{"formula": "Nb2N", "sg": "P-31m", "case": "Ag on Nb's site", "xc": "r2SCAN meta-GGA", "remark": "not checked against measurements", "solution energy of Ag relative to bulk Ag and bulk Nb [eV]": 3.29}
{"formula": "rhodium interstitial in amorphous Hf41Si11N48", "case": "initial guess: largest voids, structure relaxed, mean across sites", "xc": "RPBE on r2SCAN geometries", "remark": "not checked against measurements; a learned potential made the glass", "dissolution energy relative to bulk Rh [eV]": -0.50}